Relaxed structures from a DFT study of these cases:
- Sc in place of one Rh atom in the top plane of the Rh(100) surface
- Sc in place of one Rh atom 1.8 Å below the Rh(100) surface
- Sc in place of one Rh atom 3.7 Å below the Rh(100) surface

They can include metastable forms, forms that only their symmetry keeps from distorting, and reference structures, such as a clean host or a free molecule. Many lattices were held, and may come from another functional. Learned potentials proposed many of the starting structures, and made any amorphous part.

A slab (47 Rh and 1 Sc atoms), relaxed in rev-vdW-DF2 with the first 16 atoms held:
48
Lattice="7.6136 0 0 0 7.6136 0 0 0 23" pbc="T T F"
Rh 1.903 0 5.5
Rh 5.71 0 5.5
Rh 0 1.903 5.5
Rh 3.807 1.903 5.5
Rh 1.903 3.807 5.5
Rh 5.71 3.807 5.5
Rh 0 5.71 5.5
Rh 3.807 5.71 5.5
Rh 0 0 7.403
Rh 3.807 0 7.403
Rh 1.903 1.903 7.403
Rh 5.71 1.903 7.403
Rh 0 3.807 7.403
Rh 3.807 3.807 7.403
Rh 1.903 5.71 7.403
Rh 5.71 5.71 7.403
Rh 1.903 0.002 9.301
Rh 5.71 0.004 9.294
Rh 3.811 1.903 9.294
Rh 7.609 1.903 9.294
Rh 1.903 3.805 9.301
Rh 5.71 3.803 9.294
Rh 3.809 5.71 9.301
Rh 7.612 5.71 9.301
Rh 1.903 1.903 11.185
Rh 5.71 1.904 11.223
Rh 0.006 3.812 11.217
Rh 3.801 3.812 11.217
Rh 1.903 5.71 11.234
Rh 5.71 5.71 11.185
Rh 0.006 7.608 11.217
Rh 3.801 7.608 11.217
Rh 0.013 1.904 13.094
Rh 3.794 1.903 13.094
Rh 5.71 3.819 13.094
Rh 5.71 7.601 13.094
Rh 1.903 3.825 13.153
Rh 0.018 5.71 13.153
Rh 3.788 5.71 13.153
Rh 1.903 7.595 13.153
Rh 3.842 0.035 14.947
Rh 7.578 0.035 14.947
Rh 1.904 1.904 14.948
Rh 3.842 3.772 14.947
Rh 7.579 3.772 14.947
Rh 5.71 5.71 14.948
Rh 5.71 1.904 14.957
Sc 1.904 5.711 15.265

A slab (47 Rh and 1 Sc atoms), relaxed in rev-vdW-DF2 with the first 16 atoms held:
48
Lattice="7.6136 0 0 0 7.6136 0 0 0 23" pbc="T T F"
Rh 1.903 0 5.5
Rh 5.71 0 5.5
Rh 0 1.903 5.5
Rh 3.807 1.903 5.5
Rh 1.903 3.807 5.5
Rh 5.71 3.807 5.5
Rh 0 5.71 5.5
Rh 3.807 5.71 5.5
Rh 0 0 7.403
Rh 3.807 0 7.403
Rh 1.903 1.903 7.403
Rh 5.71 1.903 7.403
Rh 0 3.807 7.403
Rh 3.807 3.807 7.403
Rh 1.903 5.71 7.403
Rh 5.71 5.71 7.403
Rh 1.904 0 9.298
Rh 5.71 -0.001 9.298
Rh 0 1.904 9.314
Rh 3.807 1.903 9.27
Rh 1.904 3.807 9.298
Rh 5.71 3.807 9.298
Rh 0 5.71 9.27
Rh 3.807 5.71 9.301
Rh 1.92 1.903 11.209
Rh 5.694 1.903 11.209
Rh 0 3.823 11.209
Rh 3.807 3.809 11.221
Rh 1.906 5.71 11.221
Rh 5.708 5.71 11.221
Rh 0 7.598 11.209
Rh 3.807 7.611 11.221
Rh 3.807 1.904 13.137
Rh 1.917 3.82 13.131
Rh 5.697 3.82 13.131
Rh 0 5.71 13.137
Rh 3.807 5.71 13.142
Rh 1.917 7.6 13.131
Rh 5.697 7.6 13.131
Sc 0 1.903 13.179
Rh 1.921 1.903 15.001
Rh 5.692 1.904 15.001
Rh 0 3.825 15.001
Rh 3.807 3.814 14.971
Rh 1.911 5.71 14.971
Rh 5.703 5.71 14.971
Rh 0 7.596 15.001
Rh 3.807 7.606 14.971

A slab (47 Rh and 1 Sc atoms), relaxed in rev-vdW-DF2 with the first 16 atoms held:
48
Lattice="7.6136 0 0 0 7.6136 0 0 0 23" pbc="T T F"
Rh 1.903 0 5.5
Rh 5.71 0 5.5
Rh 0 1.903 5.5
Rh 3.807 1.903 5.5
Rh 1.903 3.807 5.5
Rh 5.71 3.807 5.5
Rh 0 5.71 5.5
Rh 3.807 5.71 5.5
Rh 0 0 7.403
Rh 3.807 0 7.403
Rh 1.903 1.903 7.403
Rh 5.71 1.903 7.403
Rh 0 3.807 7.403
Rh 3.807 3.807 7.403
Rh 1.903 5.71 7.403
Rh 5.71 5.71 7.403
Rh 1.902 0 9.305
Rh 5.711 0 9.305
Rh 0 1.889 9.297
Rh 3.807 1.905 9.305
Rh 1.918 3.807 9.297
Rh 5.696 3.807 9.297
Rh 0 5.725 9.297
Rh 3.807 5.709 9.305
Rh 0 0 11.239
Rh 3.807 0 11.248
Rh 1.929 1.877 11.236
Rh 5.684 1.877 11.236
Sc 0 3.807 11.221
Rh 3.807 3.807 11.239
Rh 1.929 5.736 11.236
Rh 5.684 5.736 11.236
Rh 1.897 0 13.166
Rh 5.717 0 13.166
Rh 0 1.905 13.169
Rh 3.807 1.91 13.166
Rh 1.901 3.807 13.168
Rh 5.712 3.807 13.169
Rh 0 5.708 13.169
Rh 3.807 5.704 13.166
Rh 0 0 15.029
Rh 3.807 0 14.978
Rh 1.905 1.902 14.999
Rh 5.709 1.902 14.999
Rh 0 3.807 14.983
Rh 3.807 3.807 15.029
Rh 1.905 5.712 14.999
Rh 5.708 5.712 14.999
